Calculated properties

CAM-B3LYP predicts that a nitrogen atom occupying an oxygen lattice site (next to 1 V) in TaV3O10 (P-4m2, No. 115) (10% N substitution) has a computed gap between filled and empty levels of 4.269 eV, a net spin moment of the cell of 1 μB and a largest spin moment on one atom of 0.768 μB. DFT (PBEsol) predicts that CuCoSnS4 (Imma, No. 74) has a computed gap between filled and empty levels of 0.189 eV and a computed widest gap near the Fermi level of 0.213 eV. SG4 gives a neutral nitrogen monovacancy (site 4 of 5) in Ga4Al2N5P (Cm, No. 8) (simulation box of 36 atoms) a computed gap between filled and empty levels of 0.000 eV. RS-DDH gives a neutral F interstitial in NaInTiF6 (P312) (27-atom cell) a computed gap between filled and empty levels of 3.639 eV, a net spin moment of the cell of 1 μB and a largest spin moment on one atom of 0.210 μB. HSE06+D3(BJ) gives an iodine atom occupying a selenium lattice site (site 2 of 5) in Sn4S3Se5 (P3m1, No. 156) (1 out of 15) a computed gap between filled and empty levels of 0.000 eV. HSE06 hybrid DFT gives SrGe2 (R-3m) a computed gap between filled and empty levels of 0.000 eV. HSE06 hybrid DFT predicts that Rb2PdF2Cl2 (Pmm2) has a computed gap between filled and empty levels of 3.377 eV. HSE06 hybrid DFT predicts that a vanadium atom occupying a silver lattice site in wurtz-stannite Ag2CdSiS4 (1 out of 8) has a computed gap between filled and empty levels of 0.236 eV, a net spin moment of the cell of 3.999 μB and a largest spin moment on one atom of 2.901 μB. DFT-LDA predicts that an iodine atom occupying a sulfur lattice site (site 2 of 3) in zirconium trisulfide (ZrS3) (P21/m, No. 11) (1 out of 24) has a computed gap between filled and empty levels of 0.000 eV. HSE06 hybrid DFT gives a neutral nitrogen-on-carbon antisite defect in Cs2FeNiC6N6 (Fm-3m, No. 225) (simulation box of 32 atoms) a computed gap between filled and empty levels of 2.855 eV, a net spin moment of the cell of 3 μB and a largest spin moment on one atom of 1.727 μB. HSE06 hybrid DFT gives Rb2NaMnH6 (P-3m1, No. 164) a computed gap between filled and empty levels of 2.525 eV. HSE06 hybrid DFT gives In6GaAs2Sb5 (Cm, No. 8) a computed gap between filled and empty levels of 0.015 eV. DFT-LDA gives an oxygen atom occupying a nitrogen lattice site (next to 3 W and 3 Y) in YWN2 (Pnma, No. 62) (1 out of 16) a computed gap between filled and empty levels of 0.000 eV. rev-vdW-DF2 predicts that In3GaSe4 (P3m1, No. 156) has a computed gap between filled and empty levels of 0.137 eV. HSE06 hybrid DFT predicts that a neutral In vacancy (site 1 of 4) in In4Al3As6Sb (Cm) (42-atom cell) has a computed gap between filled and empty levels of 0.000 eV. HSE06 hybrid DFT predicts that Hg8SeTe7 (P-42m, No. 111) has a computed gap between filled and empty levels of 0.047 eV. revM06 predicts that a neutral germanium monovacancy (site 1 of 3) in SiGe (P63mc, No. 186) (simulation box of 36 atoms) (remark: doubtful: the moment doesn't fit the electron count, so bands are partly filled on this k-mesh) has a computed gap between filled and empty levels of 0.000 eV, a net spin moment of the cell of 2.5 μB and a largest spin moment on one atom of 0.193 μB. DD-r2SCANH predicts that an yttrium atom occupying a chromium lattice site in C40 chromium disilicide (P6222, No. 180) (1 out of 9) (remark: doubtful: the moment doesn't fit the electron count, so bands are partly filled on this k-mesh) has a computed gap between filled and empty levels of 0.000 eV, a net spin moment of the cell of 0.501 μB and a largest spin moment on one atom of 0.311 μB. r2SCAN meta-GGA predicts that a strontium atom occupying a cadmium lattice site in NaCl-type cadmium selenide (1 out of 16) has a computed gap between filled and empty levels of 0.000 eV. r2SCANh predicts that a neutral N vacancy in Hf2TiInN (P4/mmm) (30-atom cell) (remark: doubtful: the moment doesn't fit the electron count, so bands are partly filled on this k-mesh) has a computed gap between filled and empty levels of 0.000 eV, a net spin moment of the cell of 1.5 μB and a largest spin moment on one atom of 0.647 μB. DD-RSH-CAM gives a lanthanum atom occupying an yttrium lattice site in YRhZn4 (F-43m, No. 216) (1 out of 4) a computed gap between filled and empty levels of 0.181 eV. r2SCAN+D3(BJ) predicts that UIrGa5 (P4/mmm, No. 123) has a computed gap between filled and empty levels of 0.000 eV. r2SCAN meta-GGA gives a strontium atom occupying a potassium lattice site (next to 4 K, 3 Mg and 4 Sn) in K4MgCdSn2 (P-6m2, No. 187) (1 out of 16) a computed gap between filled and empty levels of 0.000 eV. rSCAN gives a neutral thallium monovacancy (site 1 of 2) in RbTlBr3 (R-3, No. 148) (simulation box of 40 atoms) a computed gap between filled and empty levels of 0.000 eV.